Simulation summary

Calculations on Ru4GeSi (P-6m2) with PBEsol yield a volume of 13.4 Å³ per atom.

Calculations on GaAlBi2 (P3m1) (-1.5% uniaxial strain along [0001]) with PBEsol yield a lattice constant a of 4.487 Å, a lattice constant c of 7.252 Å, a density of 6.760 g/cm³, a mean distance to the nearest neighbour of 2.733 Å, a shortest distance from Ga to its first shell of neighbours of 2.728 Å and a longest distance from Ga to its first shell of neighbours of 2.739 Å.

Calculations on SnPbZrTiO6 (Imm2) ((001) biaxial strain, ε = -1.2%) with PBEsol yield a hole mass (harmonic mean over directions) of 0.535 m_e, an energy relative to the unstrained cell of 1.893 meV/atom and a mean in-plane stress, positive in tension of -1.697 GPa.

With r2SCAN, we obtain for Cu2InGaO4 (C2/m) a shortest distance from In to its first shell of neighbours of 2.152 Å and a longest distance from In to its first shell of neighbours of 2.177 Å.

Calculations on InGa2Al3Sb6 (Pm) with PBEsol yield a lattice constant a of 6.173 Å, a lattice constant b of 4.401 Å, a lattice constant c of 13.20 Å, a density of 4.936 g/cm³, a mean distance to the nearest neighbour of 2.669 Å and a β of the conventional cell of 90.01 °.

Calculations on Mo4Al2CN (P-3m1) with SevenNet-l3i5 (machine-learned potential) (remark: without LO-TO splitting) yield a highest zone-center phonon of 568 cm⁻¹.

With WC, we obtain for In4AsSb3 (P-4m2) a formation energy of -0.09 eV per atom.

With PBE+D3(BJ), we obtain for CuBiTe2 (R3m) a computed band gap of 0.00 eV.

With PBE, we obtain for 8H-SiC (P63mc) (+0.5% uniaxial strain along [1-100]) an energy relative to the unstrained cell of 0.361 meV/atom and a uniaxial stress, positive in tension of 2.272 GPa.

With PBE, we obtain for hcp rhenium (P6_3/mmc) a density of states within about 0.2 eV of the Fermi level of 0.787 states/eV per atom.

Calculations on wurtzite cadmium selenide (P6_3mc) with LDA yield a lowest optical phonon at the zone centre (negative if imaginary) of 33.30 cm⁻¹.

With CHGNet 0.3.0 (machine-learned potential), we obtain for SnSiO4 (Cmmm) (ε_[100] = -1.6%, uniaxial) a volume of 10.1 Å³ per atom.

Calculations on MoTaS4 (P-6m2) with rev-vdW-DF2 yield a formation energy of -1.10 eV per atom.

Calculations on LiAgCl2 (P4/mmm) with GW (G0W0@PBE) yield a computed band gap of 2.84 eV.

Calculations on CuNiRh2F12 (P-1) with PET-OMat-S (machine-learned potential) yield a volume of 12.5 Å³ per atom.

Calculations on L12 Pt3Ag (Pm-3m) (+1.5% biaxial strain in the (110) plane, other dimensions held) with PET-OMat-S (machine-learned potential) yield a lowest optical phonon at the zone centre (negative if imaginary) of 101.3 cm⁻¹.